compound, space group, system, theory, remark, E_surf [J m-2]
Ba4PI5, C2/m, "(010) surface plane, 9.7-Å-thick slab", optB88-vdW, doubtful: it includes the strain energy of another functional's geometry, 0.42
Si2C, I4_1/amd, "(110) surface plane, 8.0-Å-thick slab", PBEsol, doubtful: the reference from which the result counts may be unsound, 1.93
AlNiNO, P4/nmm, "(101) surface plane, 12.5-Å-thick slab", PET-OMAD-S (machine-learned potential), -, 0.78
Zn4Sc3Si2, P-62m, "(10-10) surface plane, 22.2-Å-thick slab", r2SCAN+D3(BJ)-ATM, -, 1.80